1. HfO₂ (space group Pca2₁), migration of the fluorine interstitial, path: the lowest for long-range travel along one line, charge -1: r²SCAN (remark: not checked against measurements) lowest principal value of the migration dipole tensor, P_saddle − ⟨P_ground⟩ with the ground state averaged over its orientations (positive when it dilates the lattice) -8.9 eV, second-largest eigenvalue of the migration dipole tensor P_sad − ⟨P_gs⟩, ground state averaged over its orientations, positive sign for dilation -0.9 eV, largest principal value of the saddle-point elastic dipole tensor relative to the orientationally averaged ground-state dipole tensor (positive for lattice expansion) 10.6 eV
2. body-centered cubic Ta, molybdenum–vacancy pair moving on the tantalum sublattice, path: the lowest for long-range travel: r²SCAN (remark: the same calculation in PBEsol missed its lab check) lowest principal value of the migration dipole tensor, P_saddle − ⟨P_ground⟩ with the ground state averaged over its orientations (positive when it dilates the lattice) 0.5 eV, second-largest eigenvalue of the migration dipole tensor P_sad − ⟨P_gs⟩, ground state averaged over its orientations, positive sign for dilation 1.4 eV, largest principal value of the saddle-point elastic dipole tensor relative to the orientationally averaged ground-state dipole tensor (positive for lattice expansion) 1.4 eV
3. 4H-SiC, migration of the sulfur interstitial, path: the lowest for long-range travel within one plane, charge 0: PBEsol (remark: a rival form or path lies close; not checked against measurements) lowest principal value of the migration dipole tensor, P_saddle − ⟨P_ground⟩ with the ground state averaged over its orientations (positive when it dilates the lattice) -0.9 eV, second-largest eigenvalue of the migration dipole tensor P_sad − ⟨P_gs⟩, ground state averaged over its orientations, positive sign for dilation 0.4 eV, largest principal value of the saddle-point elastic dipole tensor relative to the orientationally averaged ground-state dipole tensor (positive for lattice expansion) 4.1 eV
4. hexagonal La2O3 (space group P-3m1), Zn migration by the interstitial mechanism, path: the lowest for long-range travel within one plane, charge 0: HSE06 (remark: not checked against measurements) lowest principal value of the migration dipole tensor, P_saddle − ⟨P_ground⟩ with the ground state averaged over its orientations (positive when it dilates the lattice) 2.1 eV, second-largest eigenvalue of the migration dipole tensor P_sad − ⟨P_gs⟩, ground state averaged over its orientations, positive sign for dilation 12.3 eV, largest principal value of the saddle-point elastic dipole tensor relative to the orientationally averaged ground-state dipole tensor (positive for lattice expansion) 22.5 eV
5. C54 TiSi₂, tantalum–vacancy pair moving on the titanium sublattice, path: the lowest for long-range travel: PBEsol (remark: a rival form or path lies close; not checked against measurements) lowest principal value of the migration dipole tensor, P_saddle − ⟨P_ground⟩ with the ground state averaged over its orientations (positive when it dilates the lattice) -0.2 eV, second-largest eigenvalue of the migration dipole tensor P_sad − ⟨P_gs⟩, ground state averaged over its orientations, positive sign for dilation 9.4 eV, largest principal value of the saddle-point elastic dipole tensor relative to the orientationally averaged ground-state dipole tensor (positive for lattice expansion) 16.9 eV
6. Cu (space group Fm3̄m), aluminum–vacancy pair moving on the copper sublattice, path: the lowest for long-range travel: r²SCAN (remark: a rival form or path lies close; the same calculation in PBEsol missed its lab check) lowest principal value of the migration dipole tensor, P_saddle − ⟨P_ground⟩ with the ground state averaged over its orientations (positive when it dilates the lattice) -0.6 eV, second-largest eigenvalue of the migration dipole tensor P_sad − ⟨P_gs⟩, ground state averaged over its orientations, positive sign for dilation -0.1 eV, largest principal value of the saddle-point elastic dipole tensor relative to the orientationally averaged ground-state dipole tensor (positive for lattice expansion) 5.8 eV
7. zircon-type HfSiO₄, migration of the phosphorus interstitial, path: the lowest for long-range travel along one line, charge -1: r²SCAN (remark: not checked against measurements) lowest principal value of the migration dipole tensor, P_saddle − ⟨P_ground⟩ with the ground state averaged over its orientations (positive when it dilates the lattice) -12.2 eV, second-largest eigenvalue of the migration dipole tensor P_sad − ⟨P_gs⟩, ground state averaged over its orientations, positive sign for dilation -2.8 eV, largest principal value of the saddle-point elastic dipole tensor relative to the orientationally averaged ground-state dipole tensor (positive for lattice expansion) 9.8 eV
8. alpha-Al2O3 (space group R-3c), In migration by the interstitial mechanism, path: the lowest for long-range travel along one line, charge +1: PBEsol (remark: a rival form or path lies close; not checked against measurements) lowest principal value of the migration dipole tensor, P_saddle − ⟨P_ground⟩ with the ground state averaged over its orientations (positive when it dilates the lattice) -12.4 eV, second-largest eigenvalue of the migration dipole tensor P_sad − ⟨P_gs⟩, ground state averaged over its orientations, positive sign for dilation 4.3 eV, largest principal value of the saddle-point elastic dipole tensor relative to the orientationally averaged ground-state dipole tensor (positive for lattice expansion) 21.1 eV